Simulation summary

We ran ωB97X-D3(BJ) on the pre-reaction complex of the gas-phase ligand exchange SiH₃I + AlH₃ → SiH₄ + AlH₂I (calculated as a singlet) and found that its d(Si–I) for the bond broken by the reaction is 2.46 angstrom, its Si–I Mayer BO (bond cleaved in the reaction) is 1.03, its d(Al–H) for the bond broken by the reaction is 1.60 angstrom, its Al–H Mayer BO (bond cleaved in the reaction) is 0.91, its silicon–hydrogen distance for the bond that the reaction forms is 2.93 angstrom and its Mayer bond order of the Si–H bond formed in the reaction is 0.04.